DFT results

Task: estimate the a mean-field microkinetic model on rev-vdW-DF2 (worse than guessing on published processes) result for thermal ALD of PtSi on Si-terminated PtSi(011) (axes b < a < c) from Pt(acac)2, then Si2H6 (doses: 10 Pa for 2 s then 100 Pa for 10 s, with 5 s purges, acac: acetylacetonate) (remark: this model missed its lab check; the model has no sink for the precursor's carbon, so any that stays limits growth; saturation is unsure, as dense layers rebuild the surface; no growth of PtSi, with solid SiO2 favoured; that may be false, as this functional puts deposition too far uphill).
Answer: net Pt growth per cycle (100 °C) 0.00 atoms/nm², net Si growth per cycle (100 °C) 0.00 atoms/nm², net Pt growth per cycle (200 °C) 0.00 atoms/nm², net Si growth per cycle (200 °C) 0.00 atoms/nm², net Pt growth per cycle (300 °C) 0.00 atoms/nm² and net Si growth per cycle (300 °C) 0.00 atoms/nm²